Simulation summary

DFT (r2SCAN) predicts that SrRuNiO6 [P312] has a volume of 12.9 Å³ per atom.
DFT-PBEsol predicts that Zn4As7P [P1] has a volume of 22.6 Å³ per atom.
DFT (r2SCAN) gives AgBO2 [C2/c] a volume of 12.2 Å³ per atom.
DFT (r2SCAN) predicts that Sc4CSe2S [Cmmm] has a volume of 18.0 Å³ per atom.